[r2SCAN+rVV10] (2×4) mixed-dimer phase of the bare InP(001) surface, neutral N atom on P's site, 2.77 nm² cell (remark: this method missed its lab check; includes a rearrangement of the surface): segregation energy from the seventh atomic layer to the top atomic layer (negative if favourable) = 0.34 eV
[optB88-vdW//rev-vdW-DF2] reaction Mo((CH3)3CNH)(NH3)* → Mo((CH3)3CNH)(NH2)* + H* on Mo/N-terminated β-Mo2N(001) (remark: the same calculation in rev-vdW-DF2 missed its lab check; the program warned about an electronic state): forward activation barrier from the adsorbed reactant = 0.58 eV